r2SCAN+rVV10 predicts that PdCs2I6 [Fm-3m, #225] has a colour CIELAB (L*) of 36, a colour CIELAB (a*) of 12, a colour CIELAB (b*) of -21 and a colour CIELAB (C*) of 24.
r²SCAN gives Zn4Y3Sr [P4/mmm, #123] a quadrupole coupling size (Zn) of 3.72 MHz and a highest NQR line (Zn) of 1.06 MHz.
r²SCAN predicts that PuSr2KO6 [P21/c, #14] has an electron mass (at 14° from a) of 20 m_e and an electron mass (along b) of 47 m_e.
r²SCAN gives EuMgC2O6 [R-3, #148] a formation energy of -2.29 eV/atom.
r2SCAN+U gives Cu3Sr2O4Br2 [I4/mmm, #139] a formation energy of -1.71 eV/atom.
r²SCAN gives Ni7Ti6 [R-3m, #166] an elastic constant (C11) of 322 GPa, an elastic constant (C12) of 122 GPa, an elastic constant (C13) of 103 GPa, an elastic constant (C33) of 312 GPa, an elastic constant (C44) of 68.3 GPa and an elastic constant (C14) of -6.7 GPa.
r2SCAN+U predicts that FeMg3O6 [R-3, #148] (remark: metallic, and in good metals electrons carry most of the heat) has a bulk over shear modulus of 2.85, a longitudinal sound speed of 7.53 km/s, a transverse sound speed of 3.68 km/s, a mean sound speed of 4.13 km/s, a Debye temperature of 566 K and a minimum lattice thermal conductivity of 1.8 W/(m K).
r²SCAN predicts that lacunar spinel GaV4Se8 [F-43m] has an elastic constant (C11) of 115 GPa, an elastic constant (C12) of 45.2 GPa and an elastic constant (C44) of 48.5 GPa.
r²SCAN gives CuCoLa2 [P4/mmm, #123] a colour CIELAB (L*) of 77, a colour CIELAB (a*) of -5, a colour CIELAB (b*) of -4 and a colour CIELAB (C*) of 6.
r²SCAN predicts that Ru5Hf2SiB2 [P4/mbm, #127] has a mean Bader basin volume (Hf) of 11.9 Å³, a mean Bader basin volume (Ru) of 15.7 Å³, a mean Bader basin volume (Si) of 11.7 Å³ and a mean Bader basin volume (B) of 7.6 Å³.
r²SCAN predicts that InAu4Mg2Ca [R-3m, #166] has a unscreened plasma energy of free electrons of 6.26 eV, a lowest plasmon of 11.28 eV, a plasmonic quality −ε1/ε2 at 633 nm of 0.69, a sunlight absorbed by an opaque piece of 24 %, a daylight through a 10 nm film of 22 % and a width of hyperbolic range of 0.00 eV.
r²SCAN predicts that Ga2ZnCu6 [C2/m, #12] has a states at the Fermi level per eV per atom of its element (Cu 3d) of 0.082, a states at the Fermi level per eV per atom of its element (Zn 3d) of 0.008, a states at the Fermi level per eV per atom of its element (Ga 4s) of 0.077 and a states at the Fermi level per eV per atom of its element (Ga 4p) of 0.37.